Calculated properties

formula	symmetry	functional	shear modulus [GPa]	Young's modulus [GPa]
BaSeF	No. 12	r2SCAN+rVV10	23	60
Ti3Cu4Al2	P63/mcm	r²SCAN	73	185
Rb2FeO4	Pnma	r²SCAN	15	38
Tm2V2O7	No. 227	r²SCAN	103	266